DFT results

When the (001) surface of Ir6NiGa5 [Immm] (6.4 Å film) is calculated with HSE06 (remark: doubtful: it includes the strain energy of another functional's geometry), the surface energy γ is 1.83 J m-2.
We ran r2SCAN on manganese at the silicon position in orthorhombic Si₂CN₄ [Aea2] (12.5% Mn substitution) (remark: doubtful: the cell isn't fully relaxed) and found that its total magnetization of the cell is 3 Bohr magnetons and its largest atomic spin magnetic moment is 2.740 Bohr magnetons.
We ran PBEsol on hydrogen at the oxygen position (site 2 of 5) in X1-Lu₂SiO₅ (substituted fraction x = 1/20) and found that its total magnetization of the cell is 1 Bohr magnetons and its largest atomic spin magnetic moment is 0.078 Bohr magnetons.
When SrMo8C9 [R3m] (close pair) is calculated with HSE06 (remark: doubtful: it includes the strain energy of another functional's geometry), the binding energy Eb of the defect pair (negative for attraction) is -4.075 eV.
When the monoclinic Ca₂Hf₃O₈ (110) surface [C2/m] (5.5 Å thick) is calculated with PBEsol, the conduction band minimum below the vacuum level is 2.48 eV.
We ran PBEsol on the tetragonal Ni₃Ge (100) surface [I4/mmm] (3.6 Å thick) and found that its WF is 4.83 eV.
When chlorine at the sulfur position (site 1 of 2) in tetragonal Y₄CS₃ [I4/mmm] (substituted fraction x = 1/12) is calculated with PBEsol, the DOS near EF (about ±0.4 eV) is 0.307 states/eV per atom.
When the tetragonal Hf₃TiPd₂ (110) surface [P4mm] (6.8 Å thick) is calculated with HSE06, the WF is 3.86 eV.